Computed values

crystal & symmetry & case & theory & remark & formation energy [eV] \\
\hline
ordered Sc$_{0.625}$In$_{0.375}$N & P2/m & neutral N vacancy (site 2 of 4), 32-atom cell, μ$_i$ = μ$_i$(pure element) & HSE06 hybrid DFT & doubtful: it includes the strain energy of another functional's geometry & 3.0 \\
Ti3Ta2NbRu6 & I4/mmm & neutral Ti vacancy (site 1 of 2), 24-atom cell, from the pure elements & r2SCAN-L & doubtful: it includes the strain energy of another functional's geometry & 1.5 \\
Cs1 F5 Pb2 & I4/mmm & neutral Pb vacancy, 32-atom cell, μ$_i$ = μ$_i$(pure element) & r2SCAN meta-GGA & - & 4.3 \\
ordered In$_{0.75}$Al$_{0.25}$N & Pmm2 & neutral Al vacancy, 32-atom cell, μ$_i$ = μ$_i$(pure element) & r2SCAN meta-GGA & - & 9.1 \\